Computed values

| Formula | Space group | System | Functional | Remark | Calculated band gap [eV] |
|---|---|---|---|---|---|
| W2AlGaS8 | Cm, No. 8 | strained +4.5% in shear between [010] and [100] | TM | doubtful: the gap is so narrow that the bands may be crossed or inverted | 0.03 |